Computed values

[r²SCAN] rhombohedral B4C in R-3m, T/K = 600: lattice thermal conductivity (a) = 56 W/(m K), lattice thermal conductivity (b) = 56 W/(m K), lattice thermal conductivity (c) = 62 W/(m K)
[r2SCAN+rVV10] WSeS in P-3m1, T/K = 600: lattice thermal conductivity (a) = 52 W/(m K), lattice thermal conductivity (b) = 52 W/(m K), lattice thermal conductivity (c) = 0.57 W/(m K)
[r²SCAN] La3ScO6 in Cmc21, T/K = 300: lattice thermal conductivity (a) = 2.5 W/(m K), lattice thermal conductivity (b) = 2.1 W/(m K), lattice thermal conductivity (c) = 3.6 W/(m K)
[r²SCAN] BaSrMg2Si2 in P4mm, T/K = 600 (remark: metallic, and in good metals electrons carry most of the heat; the lattice part leaves out scattering by electrons, so may be too high): lattice thermal conductivity (a) = 2.0 W/(m K), lattice thermal conductivity (b) = 2.0 W/(m K), lattice thermal conductivity (c) = 1.2 W/(m K)
[r²SCAN] K2PtS2 in Immm, at 600 K: lattice thermal conductivity (a) = 3.6 W/(m K), lattice thermal conductivity (b) = 0.86 W/(m K), lattice thermal conductivity (c) = 0.89 W/(m K)
[r2SCAN+U] Mg6ZnMnO8 in P4/mmm, T/K = 300: lattice thermal conductivity = 21 W/(m K), isotopically pure lattice thermal conductivity = 22 W/(m K), lattice thermal conductivity in 100 nm grains = 9.3 W/(m K), lattice thermal diffusivity = 6.3 mm²/s, isochoric heat capacity = 3.34 MJ/(m³ K), heat capacity weighted anharmonic linewidth percent of frequency = 1.4
[r2SCAN+U] NiSbAsO6 in P-31c, T/K = 300: lattice thermal conductivity (a) = 15 W/(m K), lattice thermal conductivity (b) = 15 W/(m K), lattice thermal conductivity (c) = 9.3 W/(m K)
[r²SCAN] Ba6Mg7F26 in Immm, at 300 K: lattice thermal conductivity = 1.1 W/(m K), isotopically pure lattice thermal conductivity = 1.1 W/(m K), lattice thermal conductivity in 100 nm grains = 1.1 W/(m K), lattice thermal diffusivity = 0.43 mm²/s, isochoric heat capacity = 2.61 MJ/(m³ K), heat capacity weighted anharmonic linewidth percent of frequency = 6.5
[r²SCAN] β-AgVO3 in Cm, T/K = 300: lattice thermal conductivity = 1.4 W/(m K), isotopically pure lattice thermal conductivity = 1.4 W/(m K), lattice thermal conductivity in 100 nm grains = 1.3 W/(m K), lattice thermal diffusivity = 0.53 mm²/s, isochoric heat capacity = 2.58 MJ/(m³ K), heat capacity weighted anharmonic linewidth percent of frequency = 7.3
[r2SCAN+rVV10] Y2C electride, T/K = 300: lattice thermal conductivity (a) = 22 W/(m K), lattice thermal conductivity (b) = 22 W/(m K), lattice thermal conductivity (c) = 9.9 W/(m K)
[r²SCAN] B11 TiAu in P4/nmm, T/K = 600 (remark: metallic, and in good metals electrons carry most of the heat; by r2SCAN, their part is 46 W/(m K) at 300 K; the lattice part leaves out scattering by electrons, so may be too high): lattice thermal conductivity (a) = 5.3 W/(m K), lattice thermal conductivity (b) = 5.3 W/(m K), lattice thermal conductivity (c) = 4.0 W/(m K)
[r2SCAN+U+rVV10] Mn2PdO6 in P-31m, T/K = 600: lattice thermal conductivity = 40 W/(m K), isotopically pure lattice thermal conductivity = 41 W/(m K), lattice thermal conductivity in 100 nm grains = 25 W/(m K), lattice thermal diffusivity = 12 mm²/s, isochoric heat capacity = 3.49 MJ/(m³ K), heat capacity weighted anharmonic linewidth percent of frequency = 0.74
[r²SCAN] CuAl3As2Se2 in P-4m2, T/K = 600: lattice thermal conductivity (a) = 5.4 W/(m K), lattice thermal conductivity (b) = 5.4 W/(m K), lattice thermal conductivity (c) = 2.7 W/(m K)
[r²SCAN] orthorhombic Dy2TiO5, T/K = 300: lattice thermal conductivity (a) = 5.8 W/(m K), lattice thermal conductivity (b) = 10 W/(m K), lattice thermal conductivity (c) = 6.3 W/(m K)
[r2SCAN+rVV10] EuAl2Se4 in Cccm, at 600 K: lattice thermal conductivity = 1.2 W/(m K), isotopically pure lattice thermal conductivity = 1.2 W/(m K), lattice thermal conductivity in 100 nm grains = 1.0 W/(m K), lattice thermal diffusivity = 0.80 mm²/s, isochoric heat capacity = 1.56 MJ/(m³ K), heat capacity weighted anharmonic linewidth percent of frequency = 3.3
[r2SCAN+U] Ca2Co3O8 in P-1, T/K = 600: lattice thermal conductivity (a) = 9.2 W/(m K), lattice thermal conductivity (b) = 8.8 W/(m K), lattice thermal conductivity (c) = 6.7 W/(m K)
[r²SCAN] SrCa5S6 in C2/m, T/K = 300: lattice thermal conductivity (a) = 9.8 W/(m K), lattice thermal conductivity (b) = 9.3 W/(m K), lattice thermal conductivity (c) = 10 W/(m K)
[r²SCAN] Sr4Cu2O7 in P21/c, T/K = 600: lattice thermal conductivity (a) = 2.4 W/(m K), lattice thermal conductivity (b) = 1.9 W/(m K), lattice thermal conductivity (c) = 2.0 W/(m K)
[r²SCAN] SrAl2As2O7 in R32, T/K = 600: lattice thermal conductivity (a) = 2.5 W/(m K), lattice thermal conductivity (b) = 2.5 W/(m K), lattice thermal conductivity (c) = 1.9 W/(m K)
[r²SCAN] BAM (MgAlB14), T/K = 300 (remark: metallic, and in good metals electrons carry most of the heat; the lattice part leaves out scattering by electrons, so may be too high): lattice thermal conductivity = 12 W/(m K), isotopically pure lattice thermal conductivity = 13 W/(m K), lattice thermal conductivity in 100 nm grains = 7.8 W/(m K), lattice thermal diffusivity = 4.3 mm²/s, isochoric heat capacity = 2.74 MJ/(m³ K), heat capacity weighted anharmonic linewidth percent of frequency = 0.75
[r2SCAN+U] HoCrTeO6 in P-31c, T/K = 600: lattice thermal conductivity (a) = 6.1 W/(m K), lattice thermal conductivity (b) = 6.1 W/(m K), lattice thermal conductivity (c) = 5.1 W/(m K)
[r²SCAN] MoPt2-type VPt2, T/K = 600 (remark: metallic, and in good metals electrons carry most of the heat; by PBEsol, their part is 55 W/(m K) at 300 K; the lattice part leaves out scattering by electrons, so may be too high): lattice thermal conductivity (a) = 6.4 W/(m K), lattice thermal conductivity (b) = 3.5 W/(m K), lattice thermal conductivity (c) = 2.9 W/(m K)
[r²SCAN] Ca3La3(BO3)5 in P63mc, T/K = 600: lattice thermal conductivity = 1.3 W/(m K), isotopically pure lattice thermal conductivity = 1.3 W/(m K), lattice thermal conductivity in 100 nm grains = 1.2 W/(m K), lattice thermal diffusivity = 0.41 mm²/s, isochoric heat capacity = 3.03 MJ/(m³ K), heat capacity weighted anharmonic linewidth percent of frequency = 5.7
[r²SCAN] AlSiCN in P3m1, at 300 K: lattice thermal conductivity = 300 W/(m K), isotopically pure lattice thermal conductivity = 310 W/(m K), lattice thermal conductivity in 100 nm grains = 81 W/(m K), lattice thermal diffusivity = 130 mm²/s, isochoric heat capacity = 2.27 MJ/(m³ K), heat capacity weighted anharmonic linewidth percent of frequency = 0.18